First-principles data

compound	space group	functional	result
Cs2HgPdCl6	I4/mmm	r2SCAN+rVV10	in-plane (ab) electron effective mass 2.2 m0; me* along c 0.36 m0
KTlV2Br8	R-3	r2SCAN+U+rVV10	in-plane (ab) electron effective mass 10 m0
rhombohedral CaMg3Br8	R-3m	r2SCAN+rVV10	in-plane (ab) electron effective mass 0.30 m0; me* along c 0.38 m0
trigonal LiBaCoH6	P312	r2SCAN meta-GGA	in-plane (ab) electron effective mass 2.8 m0; me* along c 1.2 m0
monoclinic Se2S	C2	r2SCAN+rVV10	me* at 4° from c 0.22 m0; electron effective mass m* along a direction tilted 4° from the reciprocal axis a* 0.53 m0; effective electron mass in the b direction 0.70 m0
tetragonal RbTl2TaSe4	I-42m	r2SCAN+rVV10	in-plane (ab) electron effective mass 1.5 m0; me* along c 1.3 m0
tetragonal Tl2ZnSiSe4	I-42m	r2SCAN+rVV10	in-plane (ab) electron effective mass 0.46 m0; me* along c 0.21 m0
C3H6MnN4O4	Pca21	r2SCAN+rVV10	me* along c 3.8 m0; effective electron mass in the a direction 6.7 m0; effective electron mass in the b direction 8.4 m0
Cs2NaVSe4	P21/m	r2SCAN+rVV10	effective electron mass in the b direction 2.7 m0; effective mass mn* for electrons 24° away from the a axis 3.2 m0; electron effective mass at 11° from [10−1] 8.0 m0
Cr2VS4	C2/m	r2SCAN meta-GGA	effective electron mass in the b direction 1.2 m0; electron effective mass at 28° from [101] 1.5 m0; electron effective mass at 15° from [10−1] 4.2 m0
monoclinic C14H15NO	Pc	r2SCAN+rVV10	effective electron mass in the b direction 0.79 m0; me* along c 2.5 m0
C34H32N2O4	P-1	r2SCAN+rVV10	effective electron mass in the a direction 5.7 m0; me* at 11° from c 14 m0
monoclinic KYGeS4	P21	r2SCAN+rVV10	effective electron mass in the b direction 0.57 m0; effective mass mn* for electrons 2° away from the a axis 2.7 m0; effective electron mass at 2° to the ab-plane normal 46 m0
Sr2ScSbO6	P21/c	r2SCAN meta-GGA	effective electron mass at 2° to the ab-plane normal 0.62 m0; effective electron mass in the b direction 0.68 m0; effective mass mn* for electrons 2° away from the a axis 0.69 m0
orthorhombic LiCuPaTe3	Cmcm	r2SCAN+rVV10	effective electron mass in the a direction 3.2 m0; me* along c 9.4 m0
orthorhombic CoMoSeO6	P21212	r2SCAN+U+rVV10	effective electron mass in the a direction 1.4 m0; effective electron mass in the b direction 2.6 m0; me* along c 26 m0
monoclinic Au2Am(SO4)4	C2/m	r2SCAN meta-GGA	effective electron mass in the b direction 9.3 m0; me* along [101] 10 m0
monoclinic Ba3YU2O9	Cm	r2SCAN+U	effective electron mass in the b direction 13 m0; effective electron mass at 13° to the ab-plane normal 20 m0; effective mass mn* for electrons 13° away from the a axis 24 m0
monoclinic AgIrS2	P21/m	r2SCAN meta-GGA	effective electron mass at 2° to the ab-plane normal 0.32 m0; effective electron mass in the b direction 0.34 m0; effective mass mn* for electrons 2° away from the a axis 0.39 m0
monoclinic C8H16MnN6O8	P21/c	r2SCAN+rVV10	effective mass mn* for electrons 4° away from the a axis 21 m0
monoclinic LaGdCl3	C2/m	r2SCAN+rVV10	effective electron mass along c* 4.1 m0; effective electron mass in the b direction 4.5 m0; effective electron mass in the a direction 6.6 m0
trigonal CsAgIn2Br8	P-3	r2SCAN+rVV10	in-plane (ab) electron effective mass 0.37 m0; me* along c 0.41 m0
K2CrCl5·H2O	Pnma	r2SCAN+U	effective electron mass in the b direction 2.4 m0; effective electron mass in the a direction 20 m0; me* along c 42 m0
orthorhombic Co3VSe2S2	Cmm2	r2SCAN meta-GGA	effective electron mass in the b direction 2.1 m0; effective electron mass in the a direction 2.8 m0; me* along c 6.7 m0
MgMnInO4	P4122	r2SCAN+U	in-plane (ab) electron effective mass 1.2 m0; me* along c 8.8 m0
6H-PbI2	-	r2SCAN+rVV10	in-plane (ab) electron effective mass 0.27 m0; me* along c 2.3 m0
trigonal Rb3Li2VF8	P-3m1	r2SCAN+U	in-plane (ab) electron effective mass 22 m0
monoclinic Na3BiMg2O6	C2/m	r2SCAN meta-GGA	effective mass mn* for electrons 5° away from the a axis 0.45 m0; effective electron mass in the b direction 0.46 m0; effective electron mass at 5° to the ab-plane normal 0.61 m0
K2TlUBr6	C2/m	r2SCAN+U	me* at 7° from c 1.1 m0; effective electron mass in the b direction 1.1 m0; electron effective mass m* along a direction tilted 7° from the reciprocal axis a* 4.2 m0
orthorhombic BeIBr	Ima2	r2SCAN+rVV10	effective electron mass in the a direction 0.58 m0; me* along c 0.79 m0; effective electron mass in the b direction 1.2 m0
ZnInON	Pmc21	r2SCAN meta-GGA	me* along c 0.084 m0; effective electron mass in the b direction 0.092 m0; effective electron mass in the a direction 0.11 m0
Ca3PbTi4O12	Pm	r2SCAN meta-GGA	me* along [10−1] 0.66 m0; effective electron mass in the b direction 0.74 m0